Simulation summary

At the r²SCAN level, TlPO4 (thallium(III) phosphate) in I-4, No. 82 shows an E_f of -1.7 eV atom⁻¹.
According to r2SCAN+U, InF (indium monofluoride) in P4/nmm, No. 129 has an E_f of -1.9 eV atom⁻¹.
At the r²SCAN level, Ga6P7H3 in R3 shows an E_f of -0.4 eV atom⁻¹.
According to r²SCAN, NaBiO2 in P-3m1 has an E_f of -1.3 eV atom⁻¹.
Experiment gives V2O5 (Pmmn) a formation enthalpy of -1550 kJ/mol. According to r2SCAN+U, V2O5 (vanadium(V) oxide) in C2/m, No. 12 has an E_f of -2.2 eV atom⁻¹.
At the r2SCAN+rVV10 level, LiCoSeCl in P4/nmm, No. 129 shows an E_f of -1.1 eV atom⁻¹.
In experiments on MnO(OH) (monoclinic, P21/c), the formation enthalpy is -577 kJ/mol (298 K). At the r2SCAN+rVV10 level, MnO(OH) (manganese oxyhydroxide) in Pna21, No. 33 shows an E_f of -1.7 eV atom⁻¹.
At the HSE level, CsTlPdF6 in F-43m shows an E_f of -1.9 eV atom⁻¹.
At the GGA-PBE level, Cs3Ni2Cl7 in I4/mmm, No. 139 shows an E_f of -1.3 eV atom⁻¹.
According to r²SCAN, Mn5Ir2PtN in P4/mmm, No. 123 has an E_f of -0.5 eV atom⁻¹.
At the r²SCAN level, Ca2ZrTeO6 in R3, No. 146 shows an E_f of -2.7 eV atom⁻¹.
According to r²SCAN, LiNi2Al3 in P-3m1, No. 164 has an E_f of -0.5 eV atom⁻¹.
At the r2SCAN+D4 level, C3H3S2I in Fmm2, No. 42 shows an E_f of 0.1 eV atom⁻¹.
According to r2SCAN+U, LiMgVO4 in Cmcm, No. 63 has an E_f of -2.7 eV atom⁻¹.
At the r2SCAN+U level, CrIrO4 in Cmmm, No. 65 shows an E_f of -1.6 eV atom⁻¹.
At the r²SCAN level, CaCo3Si2 in Imma shows an E_f of -0.4 eV atom⁻¹.